r²SCAN+rVV10 gives TiF4 adsorbed on bare anatase TiO2(101) (coverage 0.86 per nm², intact) a net Bader charge of the adsorbate of -0.10 e and a ΔE_vac on adsorption of 0.65 eV.
r2SCAN gives a substitutional nitrogen dopant in diamond-cubic germanium (spin state with total moment 1 μB for defect charge 0 and 0 μB for defect charge -1, metastable form of the defect at charge 0) a ΔQ (0/-1) of 3.48 amu^½ Å and a maximum atomic displacement between charge states 0 and -1 of 0.49 Å.